Calculated properties

Task: estimate the HSE06 ΔSCF on r2SCAN geometries result for a defect pair of interstitial O and interstitial H (O_{i}–H_{i}) in corundum (aluminum oxide) (charge +1, atom: Al with 6 O at 1.76 to 2.29 Å, 2.1 Å from the defect) (remark: such values missed their lab check, which had only other elements).
Answer: ΔE_B(Al 2p) relative to the perfect crystal 0.73 eV

Q: What does HSE06 ΔSCF on r2SCAN geometries give for Mg on Al's site next to a vacancy of N in wurtzite AlN (space group P63mc) (charge 0, atom: Al with 3 N at 1.87 to 1.89 Å, 1.9 Å from the defect) (remark: such values missed their lab check, which had only other elements)?
A: The ΔE_B(Al 2p) relative to the perfect crystal is 0.27 eV.

Q: What does PBEsol ΔSCF on HSE06 geometries give for an Al atom (bonded to 4 O at 1.78 to 1.86 Å; 5.3 Å into the amorphous Al2O3 from the interface at the C face (000-1) of 4H-SiC) in a stack of Al2O3/4H-SiC(0001) (remark: atoms' shifts narrowly missed their lab check; one small model of the interface; the frozen core made Al's shifts 12% off in test molecules)?
A: The Al 2p chemical shift from the average binding energy in the bulk-like region of the amorphous Al2O3 is 0.51 eV, the Al 2p binding energy shift without final-state screening, measured from the average line inside the amorphous Al2O3 is 0.48 eV and the electronic relaxation contribution to the Al 2p BE shift from the average over interior aluminum atoms of the amorphous Al2O3 is 0.03 eV.